DFT results

DFT (r2SCAN) predicts that Ba1 Ca2 In4 Sr1 in #166 has a mean Bader basin volume (Ba) of 28.7 Å³, a mean Bader basin volume (Sr) of 21.3 Å³, a mean Bader basin volume (Ca) of 16.9 Å³ and a mean Bader basin volume (In) of 43.5 Å³.
DFT (r2SCAN) predicts that Ba2 In3 Mg1 in #69 has a mean Bader basin volume (Ba) of 30.6 Å³, a mean Bader basin volume (Mg) of 15.5 Å³ and a mean Bader basin volume (In) of 43.1 Å³.
DFT (r2SCAN) gives Ge1 Pd4 Sr2 Zn3 in #115 a mean Bader basin volume (Sr) of 18.5 Å³, a mean Bader basin volume (Pd) of 23.2 Å³, a mean Bader basin volume (Zn) of 16.0 Å³ and a mean Bader basin volume (Ge) of 19.3 Å³.
DFT (r2SCAN) predicts that Ir2 Ru1 Ti3 in #123 has a mean Bader basin volume (Ti) of 9.0 Å³, a mean Bader basin volume (Ru) of 19.0 Å³ and a mean Bader basin volume (Ir) of 21.3 Å³.
r2SCAN+rVV10 predicts that Cl1 Cr1 Tb8 Te13 in #36 has a mean Bader basin volume (Tb) of 17.9 Å³, a mean Bader basin volume (Cr) of 12.1 Å³, a mean Bader basin volume (Te) of 36.5 Å³ and a mean Bader basin volume (Cl) of 23.1 Å³.
DFT (r2SCAN) predicts that La1 Mg1 Pd4 Zn2 in #166 has a mean Bader basin volume (La) of 22.2 Å³, a mean Bader basin volume (Mg) of 5.2 Å³, a mean Bader basin volume (Pd) of 21.5 Å³ and a mean Bader basin volume (Zn) of 13.9 Å³.
DFT (r2SCAN) predicts that YSc3Al8 in P3m1 has a mean Bader basin volume (Y) of 16.5 Å³, a mean Bader basin volume (Sc) of 13.0 Å³ and a mean Bader basin volume (Al) of 20.9 Å³.
DFT (r2SCAN) predicts that Cu3 Ni1 Se4 in #121 has a mean Bader basin volume (Cu) of 14.2 Å³, a mean Bader basin volume (Ni) of 13.4 Å³ and a mean Bader basin volume (Se) of 25.8 Å³.